hafnium carbide (HfC) (Fm3̄m, no. 225), bound B–vacancy pair, with the vacancy on the C site,, B coordinated by 6 Hf / r²SCAN / shortest boron-hafnium distance: 2.36 angstrom / d(B–V_C) with the vacancy at the nearest ideal C site: 0.00 angstrom